Calculated properties

titanium disilicide [Fddd], P on Si's site near Si on Ti's site, axes labelled so that c > b > a by PBEsol (remark: not checked against measurements) => formation energy relative to that of off-center P on Ti's site -0.52 eV